DFT results

When O-site vacancy in the amorphous phase of InGaZnO$_{4}$ (O site with 1 In + 3 Zn neighbours, averaged over 5 sites) is calculated with HSE06 (remark: a learned potential made the glass; not checked against measurements; the RPA puts such levels lower in energy; some of its traps are shallow in r2SCAN, and may ionise in a larger cell), the (2+/0) level's depth below the conduction band minimum is -0.14 eV, the E$_{CBM}$ − ε(+2/0), with any energy-lowering hop made in each charge state is -0.20 eV and the ε(+2/0) referenced downward from E$_{CBM}$, both charge states constrained to one site is -0.07 eV.